copper metavanadate (CuV2O6) (space group P-1) (transition: Néel) was studied in HSE06 fit to orders, where its HSE06 Weiss constant from a fit to ordered spin states equals -10 K.